Computed values

- FeCo6Ga [P-6m2, #187]: DFT-r2SCAN volumetric mass density 8.88 g cm⁻³
- BaAu2Bi4 [P42/mnm, #136]: r²SCAN+rVV10 nearest-neighbour Au–Bi distance 2.94 angstrom, nearest-neighbour Ba–Au distance 3.66 angstrom
- ScZrMoO6 [P42nm, #102]: r²SCAN+U O 2p orbital occupancy per atom 4.9, centre of gravity of the occupied O 2p states with respect to the top of the valence band -3.25 eV
- Sc4In2O [I4/mmm, #139]: DFT-r2SCAN mean atoms-in-molecules (AIM) charge on Sc 1.46 e, mean atoms-in-molecules (AIM) charge on In -2.15 e, mean atoms-in-molecules (AIM) charge on O -1.55 e
- LaRh2ZnSi [P4/nmm]: DFT-r2SCAN reflectivity for light of wavelength 450 nm 51 %, reflectivity for light of wavelength 550 nm 53 %, reflectivity for light of wavelength 633 nm 53 %, reflectivity for light of wavelength 650 nm 53 %
- Hf2Ni12P7 [P-6, #174]: DFT-r2SCAN ε″ (interband, 3 eV) 13, ε″ (interband, 5 eV) 7.2
- La4Co3 [R-3m, #166]: DFT-r2SCAN single-crystal elastic constant C11 68.9 GPa, single-crystal elastic constant C12 26.9 GPa, single-crystal elastic constant C13 35.9 GPa, single-crystal elastic constant C33 59.8 GPa, single-crystal elastic constant C44 34.0 GPa, single-crystal elastic constant C14 15.7 GPa
- NaCr5Se8 [C2/m, #12]: DFT-r2SCAN shear modulus μ 28.0 GPa, Young's modulus E 70.9 GPa, ν 0.27, volumetric mass density 5.05 g cm⁻³, bulk modulus of elasticity 49.1 GPa, universal elastic anisotropy (A_U) 0.54